Calculated properties

Task: estimate the DFT (r2SCAN) result for AgCu$_2$MnS$_4$ (space group I-42m, tetragonal).
Answer: electric field gradient V$_{zz}$ at Ag 3.27 ×10²¹ V/m², EFG asymmetry (Ag) 0.00, electric field gradient V$_{zz}$ at Cu -0.78 ×10²¹ V/m², EFG asymmetry (Cu) 0.00, magnitude of C$_Q$(Cu) 4.13 MHz and highest Cu NQR frequency 2.06 MHz

Task: estimate the r²SCAN+rVV10 result for KLi2Bi (space group Pmmn).
Answer: formation energy relative to the convex hull 0.0 meV per atom, E$_{coh}$ 2.28 eV per atom, density ρ 3.82 g cm⁻³ and heat of formation with spin-orbit effects included -0.583 eV per atom